Simulation summary

CH3C(CH)N on the (321) surface of molybdenum
functional: r2SCAN+rVV10//rev-vdW-DF2
remark: the same calculation in rev-vdW-DF2 missed its lab check
formation energy (against CH4(g), NH3(g) and H2(g)): 1.30 eV

Ru(tmm) adsorbed on Ru(0001) precovered with 11.8 O per nm², 1.02 nm² cell, tmm: trimethylenemethane
functional: rev-vdW-DF2
remark: this method missed its lab check on clean surfaces
formation energy (against Ru(s), CH4(g) and H2(g)): 5.04 eV

a-InGaZnO4 (cooled at 270 K/ps) with interstitial O, at a site where it rests at charge 0 as a peroxide ion, with O bonded to Zn at 2.00 Å, In at 2.09 Å, and O bonded to In at 2.12 Å, Zn at 2.27 Å, Zn at 2.32 Å, Fermi level at the conduction band minimum, against ½O2
functional: HSE06
remark: a learned potential made the glass; not checked against measurements, and a related check on crystals missed; one site in one model; includes a lasting rearrangement of the glass
formation energy (charge -2): -1.41 eV